First-principles data

| formula | symmetry | theory | result | experiment |
|---|---|---|---|---|
| SnPd6Sr2B | R-3m, no. 166 | DFT (r2SCAN) | Drude plasma frequency 3.40 eV; root-mean-square Fermi velocity 4.67 ×10⁵ m/s; λ × ρ0 21.6 ×10⁻¹⁶ Ω m²; minimum plasma frequency 3.16 eV; maximum Drude plasma frequency 3.83 eV; best-axis ρλ 18.0 ×10⁻¹⁶ Ω m² | - |
| Ru3Y2 | Cmce, no. 64 | DFT (r2SCAN) | Drude plasma frequency 2.50 eV; root-mean-square Fermi velocity 2.88 ×10⁵ m/s; λ × ρ0 26.2 ×10⁻¹⁶ Ω m²; minimum plasma frequency 1.10 eV; maximum Drude plasma frequency 3.15 eV; best-axis ρλ 18.7 ×10⁻¹⁶ Ω m² | - |
| Ta3CaS6 | P63/mcm, no. 193 | DFT (r2SCAN) | Drude plasma frequency 2.24 eV; root-mean-square Fermi velocity 3.40 ×10⁵ m/s; λ × ρ0 34.6 ×10⁻¹⁶ Ω m²; minimum plasma frequency 0.97 eV; maximum Drude plasma frequency 2.65 eV; best-axis ρλ 25.3 ×10⁻¹⁶ Ω m² | - |
| Ba3LaNb2O9 | P-3m1 | DFT (r2SCAN) | Drude plasma frequency 2.34 eV; root-mean-square Fermi velocity 3.48 ×10⁵ m/s; λ × ρ0 32.1 ×10⁻¹⁶ Ω m²; minimum plasma frequency 2.13 eV; maximum Drude plasma frequency 2.44 eV; best-axis ρλ 30.3 ×10⁻¹⁶ Ω m² | - |
| GaFe | R-3m, no. 166 | DFT (r2SCAN) | Drude plasma frequency 3.51 eV; root-mean-square Fermi velocity 3.62 ×10⁵ m/s; λ × ρ0 21.3 ×10⁻¹⁶ Ω m²; minimum plasma frequency 3.50 eV; maximum Drude plasma frequency 3.54 eV; best-axis ρλ 20.0 ×10⁻¹⁶ Ω m² | - |
| Ni8MgLaB2 | P6/mmm, no. 191 | DFT (r2SCAN) | Drude plasma frequency 2.92 eV; root-mean-square Fermi velocity 3.93 ×10⁵ m/s; λ × ρ0 23.4 ×10⁻¹⁶ Ω m²; minimum plasma frequency 2.13 eV; maximum Drude plasma frequency 4.07 eV; best-axis ρλ 12.2 ×10⁻¹⁶ Ω m² | - |
| Ti2Nb4C3As3 | C2/c | DFT (r2SCAN) | Drude plasma frequency 3.44 eV; root-mean-square Fermi velocity 5.19 ×10⁵ m/s; λ × ρ0 22.2 ×10⁻¹⁶ Ω m²; minimum plasma frequency 3.35 eV; maximum Drude plasma frequency 3.61 eV; best-axis ρλ 20.6 ×10⁻¹⁶ Ω m² | - |
| Ir2Rh3Cr | P21/m, no. 11 | DFT (r2SCAN) | Drude plasma frequency 5.43 eV; root-mean-square Fermi velocity 4.15 ×10⁵ m/s; λ × ρ0 7.65 ×10⁻¹⁶ Ω m²; minimum plasma frequency 4.52 eV; maximum Drude plasma frequency 6.08 eV; best-axis ρλ 6.35 ×10⁻¹⁶ Ω m² | - |
| W6TaTi | P4/mmm, no. 123 | DFT (r2SCAN) | Drude plasma frequency 6.88 eV; root-mean-square Fermi velocity 7.58 ×10⁵ m/s; λ × ρ0 8.65 ×10⁻¹⁶ Ω m²; minimum plasma frequency 6.81 eV; maximum Drude plasma frequency 7.01 eV; best-axis ρλ 8.61 ×10⁻¹⁶ Ω m² | - |
| Bi3AgSr3 | C2/m, no. 12 | r2SCAN+rVV10 | Drude plasma frequency 1.64 eV; root-mean-square Fermi velocity 6.06 ×10⁵ m/s; λ × ρ0 117 ×10⁻¹⁶ Ω m²; minimum plasma frequency 0.82 eV; maximum Drude plasma frequency 2.25 eV; best-axis ρλ 63.2 ×10⁻¹⁶ Ω m² | - |
| Sn14Ni3La6 | Pmm2, no. 25 | DFT (r2SCAN) | Drude plasma frequency 2.76 eV; root-mean-square Fermi velocity 4.39 ×10⁵ m/s; λ × ρ0 31.8 ×10⁻¹⁶ Ω m²; minimum plasma frequency 1.75 eV; maximum Drude plasma frequency 3.41 eV; best-axis ρλ 21.9 ×10⁻¹⁶ Ω m² | - |
| MnCrNbTi | F-43m, no. 216 | DFT (r2SCAN) | Drude plasma frequency 5.50 eV; root-mean-square Fermi velocity 4.20 ×10⁵ m/s; λ × ρ0 7.31 ×10⁻¹⁶ Ω m²; spin polarization of the current -46 % | - |
| BiSnRb3Sb2 | Cm, no. 8 | r2SCAN+rVV10 | Drude plasma frequency 0.30 eV; root-mean-square Fermi velocity 2.60 ×10⁵ m/s; minimum plasma frequency 0.23 eV; maximum Drude plasma frequency 0.36 eV | - |
| Zn | C2/m | DFT (r2SCAN) | Drude plasma frequency 8.60 eV; root-mean-square Fermi velocity 14.7 ×10⁵ m/s; λ × ρ0 10.3 ×10⁻¹⁶ Ω m²; minimum plasma frequency 8.11 eV; maximum Drude plasma frequency 9.45 eV; best-axis ρλ 8.95 ×10⁻¹⁶ Ω m² | Zn (P63/mmc): plasma energy 10 eV |
| TiVCu | P4/nmm | DFT (r2SCAN) | Drude plasma frequency 2.99 eV; root-mean-square Fermi velocity 2.47 ×10⁵ m/s; λ × ρ0 14.7 ×10⁻¹⁶ Ω m²; minimum plasma frequency 1.93 eV; maximum Drude plasma frequency 3.40 eV; best-axis ρλ 11.2 ×10⁻¹⁶ Ω m² | - |
| PdZrSc4 | P4/mmm, no. 123 | DFT (r2SCAN) | Drude plasma frequency 3.11 eV; root-mean-square Fermi velocity 2.97 ×10⁵ m/s; λ × ρ0 16.1 ×10⁻¹⁶ Ω m²; minimum plasma frequency 1.66 eV; maximum Drude plasma frequency 3.62 eV; best-axis ρλ 12.3 ×10⁻¹⁶ Ω m² | - |
| Ru2Rh | C2/m | DFT (r2SCAN) | Drude plasma frequency 6.99 eV; root-mean-square Fermi velocity 5.23 ×10⁵ m/s; λ × ρ0 5.69 ×10⁻¹⁶ Ω m²; minimum plasma frequency 6.00 eV; maximum Drude plasma frequency 7.77 eV; best-axis ρλ 4.76 ×10⁻¹⁶ Ω m² | - |
| ZnAgCaBa | F-43m, no. 216 | DFT (r2SCAN) | Drude plasma frequency 4.30 eV; root-mean-square Fermi velocity 4.86 ×10⁵ m/s; λ × ρ0 13.9 ×10⁻¹⁶ Ω m² | - |
| L12 AlHf3 | - | DFT (r2SCAN) | Drude plasma frequency 3.72 eV; root-mean-square Fermi velocity 3.68 ×10⁵ m/s; λ × ρ0 13.8 ×10⁻¹⁶ Ω m² | - |
| Ir2ScSi | Cmcm, no. 63 | DFT (r2SCAN) | Drude plasma frequency 3.85 eV; root-mean-square Fermi velocity 3.73 ×10⁵ m/s; λ × ρ0 13.5 ×10⁻¹⁶ Ω m²; minimum plasma frequency 2.69 eV; maximum Drude plasma frequency 4.63 eV; best-axis ρλ 10.8 ×10⁻¹⁶ Ω m² | - |
| AuRu4Sc5 | P4/mmm, no. 123 | DFT (r2SCAN) | Drude plasma frequency 5.00 eV; root-mean-square Fermi velocity 5.83 ×10⁵ m/s; λ × ρ0 12.4 ×10⁻¹⁶ Ω m²; minimum plasma frequency 4.45 eV; maximum Drude plasma frequency 5.94 eV; best-axis ρλ 9.87 ×10⁻¹⁶ Ω m² | - |
| GaNb5Ta2 | I4/mmm, no. 139 | DFT (r2SCAN) | Drude plasma frequency 4.35 eV; root-mean-square Fermi velocity 3.30 ×10⁵ m/s; λ × ρ0 9.18 ×10⁻¹⁶ Ω m²; minimum plasma frequency 3.64 eV; maximum Drude plasma frequency 4.67 eV; best-axis ρλ 8.17 ×10⁻¹⁶ Ω m² | - |
| FePd6Ga | P4/mmm | DFT (r2SCAN) | Drude plasma frequency 4.57 eV; root-mean-square Fermi velocity 4.18 ×10⁵ m/s; λ × ρ0 12.2 ×10⁻¹⁶ Ω m²; minimum plasma frequency 4.51 eV; maximum Drude plasma frequency 4.59 eV; best-axis ρλ 12.0 ×10⁻¹⁶ Ω m² | - |
| Pd2MgLa | Pmmn, no. 59 | DFT (r2SCAN) | Drude plasma frequency 4.05 eV; root-mean-square Fermi velocity 5.72 ×10⁵ m/s; λ × ρ0 18.1 ×10⁻¹⁶ Ω m²; minimum plasma frequency 1.98 eV; maximum Drude plasma frequency 4.97 eV; best-axis ρλ 12.5 ×10⁻¹⁶ Ω m² | - |